[r2SCAN+rVV10] a shorted capacitor of polar (Pca21) Hf0.5Zr0.5O2 (001) between W(110) electrodes, 4 cation planes thick, ordered alloy, bcc W strained to fit the film, abrupt single-domain model, polarization counted from cubic fluorite, at the interface that the polarization points away from (remark: not checked against measurements): 2D density of O(film)···W(electrode) close contacts = 18.9 per nm², shortest O(film)–W(electrode) distance = 2.05 angstrom, average length of interfacial contacts between O atoms of the film and W atoms of the electrode = 2.17 angstrom, 2D density of Zr(film)···W(electrode) close contacts = 13.9 per nm², shortest Zr(film)–W(electrode) distance = 2.94 angstrom, average length of interfacial contacts between Zr atoms of the film and W atoms of the electrode = 3.43 angstrom